First-principles data

Sn₂Pb₃Se₅S [C2/m] by PET-MAD-S 1.6 (machine-learned potential) (remark: doubtful: the cell and its end members may not have kept one structure) -> Sn₅Se₅S–Pb₅Se₅S mixing energy (C2/m endmembers as reference) -31.55 meV atom⁻¹